monoclinic HfO2 (space group P21/c), C on O's site, on the O site with 3 Hf neighbours at a mean 2.08 Å, net spin 0 μB at charge +6 and 1 μB at charge +5 / r²SCAN (remark: it has rearranged away from the named sites; one charge is never the lowest (negative U); an unsure charge correction; such values missed their lab check) / relaxation energy (charge +6, from the geometry of charge +5): 2.04 eV / Huang Rhys factor (charge +6, from the geometry of charge +5): 51 / effective phonon energy (charge +6, along the +6/+5 configuration coordinate): 37 meV / relaxation energy (charge +5, from the geometry of charge +6): 1.53 eV / Huang Rhys factor (charge +5, from the geometry of charge +6): 35 / effective phonon energy (charge +5, along the +6/+5 configuration coordinate): 40 meV
β-trisilicon tetranitride, Re$_\text{Si}$, total spin moment of 0 μB in the -1 charge state and 1 μB in the -2 charge state, with a metastable structure in the -2 charge state / HISS (remark: one charge is never the lowest (negative U); such values missed their lab check) / relaxation energy (charge -1, from the geometry of charge -2): 0.97 eV / Huang Rhys factor (charge -1, from the geometry of charge -2): 30 / effective phonon energy (charge -1, along the -1/-2 configuration coordinate): 27 meV / relaxation energy (charge -2, from the geometry of charge -1): 0.80 eV / Huang Rhys factor (charge -2, from the geometry of charge -1): 26 / effective phonon energy (charge -2, along the -1/-2 configuration coordinate): 24 meV
wurtzite GaN (space group P63mc), K on Ga's site, net spin 0 μB at charge +2 and 1 μB at charge +1 / HSE (remark: the spin is unsure; may be a broken-symmetry spin state; such values missed their lab check) / relaxation energy (charge +2, from the geometry of charge +1): 0.64 eV / Huang Rhys factor (charge +2, from the geometry of charge +1): 19 / effective phonon energy (charge +2, along the +2/+1 configuration coordinate): 28 meV / relaxation energy (charge +1, from the geometry of charge +2): 0.56 eV / Huang Rhys factor (charge +1, from the geometry of charge +2): 16 / effective phonon energy (charge +1, along the +2/+1 configuration coordinate): 29 meV
alpha-quartz SiO2 (space group P3221), P on Si's site next to a vacancy of O, net spin 1 μB at charge 0 and 0 μB at charge -1, in a metastable form at charge -1 / DD-r2SCAN (remark: such values missed their lab check) / relaxation energy (charge 0, from the geometry of charge -1): 1.45 eV / Huang Rhys factor (charge 0, from the geometry of charge -1): 39 / effective phonon energy (charge 0, along the 0/-1 configuration coordinate): 31 meV / relaxation energy (charge -1, from the geometry of charge 0): 1.57 eV / Huang Rhys factor (charge -1, from the geometry of charge 0): 38 / effective phonon energy (charge -1, along the 0/-1 configuration coordinate): 35 meV